First-principles data

A freestanding sheet of tetragonal PbMgO₂ (P4mm, tetragonal) (2L) was studied in rev-vdW-DF2 (remark: doubtful), where its hole mass (harmonic mean over directions) equals 0.821 m_e.

Within LDA, the (001) facet of rutile (titanium dioxide) (t_film = 14.6 Å) is found to have a mean distance to the nearest neighbour of 1.812 Å, a distance between the film's outermost nuclei of 13.32 Å and a shortest distance between two atoms of 1.762 Å.

Within PBE, the (110) surface of NiAu (P4/mmm) (8.3 Å film) is found to have a magnetic moment of 0.22 μB per atom.

Zr3WMo2N6 (R3) was studied in PBE, where its density of states within about 0.4 eV of the Fermi level equals 0.259 states/eV per atom.

Within HSE06, the (010) surface of Zr4CrN5 (Immm) (9.0 Å film) is found to have a magnetic moment of 0.31 μB per atom.

Within MACE-MPA-0+D3(BJ) (machine-learned potential), triclinic Al₂GaPSbAs (P1, triclinic) is found to have a shear modulus (Hill average) of 34.86 GPa, a Young's modulus (Hill average) of 91.09 GPa, a highest zone-centre vibration of the computed cell of 404.6 cm⁻¹, an energy of mixing from GaAl2PAs2 and GaAl2PSb2 in the Cm structure of 6.251 meV/atom, a Poisson's ratio (Hill average) of 0.306 and a Vickers hardness (empirical estimate) of 5.264 GPa.

Within HSE06@PBE, a freestanding sheet of monoclinic Mo₂S₃Se (Pm, monoclinic) (layer number N = 1) (remark: doubtful) is found to have an electron affinity of 3.55 eV.

Within rev-vdW-DF2, a freestanding sheet of trigonal Sn₃SiGeC₃ (P3m1, trigonal) (layer number N = 1) is found to have a cleavage energy of 0.57 J/m².

a rock-salt lanthanum arsenide(001) slab (t_film = 15.5 Å) was studied in PBEsol (remark: doubtful: it includes the strain energy of another functional's geometry), where its surface energy equals 0.66 J/m².

an orthorhombic nickel germanide(100) slab (Pnma, orthorhombic) (t_film = 5.3 Å) was studied in PW91, where its density of states within about 0.2 eV of the Fermi level equals 0.624 states/eV per atom.

rock-salt hafnium nitride was studied in LDA, where its bulk modulus equals 309 GPa. Experimentally, HfN (Fm-3m) has a bulk modulus of 306 GPa (rock salt).

Within HSE06@PBE, a freestanding sheet of orthorhombic Ta₂Se₅ (Pmmn, orthorhombic) (layer number N = 1) is found to have a calculated band gap of 1.58 eV.